{"compound": "Bi3SbS2Se4", "space_group": "Cm, no. 8", "method": "r2SCAN+D3(BJ)", "harmonic average of the effective mass of holes over crystal directions [mₑ]": 0.308}
{"compound": "HgSbSe3", "system": "atomically thin sheet", "method": "PBEsol+D3", "harmonic average of the effective mass of holes over crystal directions [mₑ]": 0.248}
{"compound": "ZrSn2GeSi2N8", "space_group": "Pm, no. 6", "method": "mBJ", "remark": "doubtful", "harmonic average of the effective mass of holes over crystal directions [mₑ]": 1.841}
{"compound": "YInGa3Al3N8", "space_group": "Pm, no. 6", "method": "optB88-vdW", "remark": "doubtful", "harmonic average of the effective mass of holes over crystal directions [mₑ]": 1.157}
{"compound": "2H-MoTe2", "space_group": "P63/mmc", "system": "sheet, 1 layer", "method": "r2SCAN+rVV10", "remark": "doubtful: two programs disagree under rev-vdW-DF2", "harmonic average of the effective mass of holes over crystal directions [mₑ]": 0.626}
{"compound": "HfZrS2Se2", "space_group": "C2", "method": "DFT-PBEsol", "remark": "doubtful", "harmonic average of the effective mass of holes over crystal directions [mₑ]": 1.668}
{"compound": "hafnium germanate", "space_group": "C2/m, no. 12", "method": "DFT-PBEsol", "remark": "doubtful", "harmonic average of the effective mass of holes over crystal directions [mₑ]": 2.333}
{"compound": "scandium indium oxide (ScInO3)", "space_group": "R32, no. 155", "method": "DFT-PBE", "remark": "doubtful", "harmonic average of the effective mass of holes over crystal directions [mₑ]": 1.529}
{"compound": "ordered CdS0.5Se0.25Te0.25", "space_group": "Cm, no. 8", "method": "DFT-PBEsol", "harmonic average of the effective mass of holes over crystal directions [mₑ]": 0.200, "Voigt–Reuss–Hill shear modulus [GPa]": 15.07, "polycrystalline Young's modulus (Hill) [GPa]": 41.23, "VRH Poisson's ratio": 0.368, "isotropic aggregate V_P [km/s]": 3.661}
{"compound": "lead tin oxide (PbSn3O4)", "space_group": "Amm2, no. 38", "system": "atomically thin sheet, 2 layers", "method": "optB86b-vdW", "harmonic average of the effective mass of holes over crystal directions [mₑ]": 2.365}
{"compound": "GaBP2", "space_group": "R3m", "method": "DFT-PBEsol", "harmonic average of the effective mass of holes over crystal directions [mₑ]": 0.260, "Voigt–Reuss–Hill shear modulus [GPa]": 81.00, "polycrystalline Young's modulus (Hill) [GPa]": 195.7, "elastic modulus C11 [GPa]": 213.2, "elastic modulus C12 [GPa]": 51.62}
{"compound": "ordered In0.8Al0.2As0.6P0.2Sb0.2", "space_group": "P1, no. 1", "method": "PBEsol+D3", "harmonic average of the effective mass of holes over crystal directions [mₑ]": 0.063, "energy of mixing ΔE_mix (reference states: In4AlP4Sb and In4AlAs4Sb, both in space group I-4) [meV per atom]": 0.458}
{"compound": "lithium indium oxide", "space_group": "R-3m, no. 166", "method": "DFT-PBE", "remark": "doubtful", "harmonic average of the effective mass of holes over crystal directions [mₑ]": 1.135}
{"compound": "ordered Sc0.8In0.2N", "space_group": "I4/m, no. 87", "method": "AM05", "harmonic average of the effective mass of holes over crystal directions [mₑ]": 0.439}
{"compound": "ScSbSe2Te", "space_group": "R3m, no. 160", "system": "atomically thin sheet, 1 layer", "method": "PBE+D3(BJ)", "harmonic average of the effective mass of holes over crystal directions [mₑ]": 0.212}
{"compound": "ordered LiSn0.25Ge0.75NO", "space_group": "P1, no. 1", "method": "DFT-PBEsol", "harmonic average of the effective mass of holes over crystal directions [mₑ]": 0.878, "energy of mixing ΔE_mix (reference states: LiSnNO and LiGeNO, both in space group Pca21) [meV per atom]": 5.781}
{"compound": "Ge2CO2", "space_group": "I-4m2, no. 119", "system": "atomically thin sheet, 1 layer", "method": "LAK", "harmonic average of the effective mass of holes over crystal directions [mₑ]": 0.680}
{"compound": "ordered In0.6Al0.4As0.2Sb0.8", "space_group": "Cm, no. 8", "method": "DFT (LDA)", "remark": "doubtful: the gap is so narrow that the bands may be inverted", "harmonic average of the effective mass of holes over crystal directions [mₑ]": 0.062}
{"compound": "ordered In0.5Ga0.5S0.25Se0.75", "space_group": "Cm, no. 8", "method": "PBE+rVV10L", "harmonic average of the effective mass of holes over crystal directions [mₑ]": 0.205}
{"compound": "Bi4Se4I3Br", "space_group": "Pm", "method": "DFT-r2SCAN", "harmonic average of the effective mass of holes over crystal directions [mₑ]": 1.086}
{"compound": "CsKZnS2O6", "space_group": "R3m, no. 160", "method": "DFT-PBE", "harmonic average of the effective mass of holes over crystal directions [mₑ]": 5.759, "energy of mixing ΔE_mix (reference states: Cs2ZnS2O6 and K2ZnS2O6, both in space group R-3m) [meV per atom]": 6.062}
{"compound": "Zr3Si3N8", "space_group": "R-3m, no. 166", "method": "DFT-PBEsol", "harmonic average of the effective mass of holes over crystal directions [mₑ]": 0.631}
{"compound": "ordered In0.5Ga0.5Sb0.5P0.5", "space_group": "I212121, no. 24", "method": "DFT-PBEsol", "remark": "doubtful: the gap is so narrow that the bands may be inverted", "harmonic average of the effective mass of holes over crystal directions [mₑ]": 0.060}
{"compound": "boron nitride", "space_group": "Fmm2, no. 42", "method": "DFT (LDA)", "harmonic average of the effective mass of holes over crystal directions [mₑ]": 0.894}
{"compound": "YLuV2O8", "space_group": "I-4", "method": "DFT-PBEsol", "harmonic average of the effective mass of holes over crystal directions [mₑ]": 2.161}
{"compound": "Y2AlGaO6", "space_group": "R3", "method": "DFT (LDA)", "remark": "doubtful", "harmonic average of the effective mass of holes over crystal directions [mₑ]": 1.095}
{"compound": "YZnSiN3", "space_group": "Cc, no. 9", "method": "DFT-PBE", "remark": "doubtful", "harmonic average of the effective mass of holes over crystal directions [mₑ]": 1.590}
{"compound": "ZnSiN2", "space_group": "R3m", "method": "DFT-PBE", "harmonic average of the effective mass of holes over crystal directions [mₑ]": 0.587}
{"compound": "3R-molybdenum diselenide", "space_group": "R3m, no. 160", "system": "atomically thin sheet, 3 layers", "method": "PBE+D3(BJ)", "harmonic average of the effective mass of holes over crystal directions [mₑ]": 0.950}
{"compound": "Al2InGaO6", "space_group": "R3", "method": "DFT-PBEsol", "remark": "doubtful", "harmonic average of the effective mass of holes over crystal directions [mₑ]": 1.674}
{"compound": "Sn2PtS2Se4", "space_group": "Cm, no. 8", "method": "PBE+D3(BJ)", "remark": "doubtful: the gap is so narrow that the bands may be inverted", "harmonic average of the effective mass of holes over crystal directions [mₑ]": 0.470}
{"compound": "ScGeBiTe4", "space_group": "R3m", "system": "sheet, 1 layer", "method": "DFT-r2SCAN", "harmonic average of the effective mass of holes over crystal directions [mₑ]": 0.393}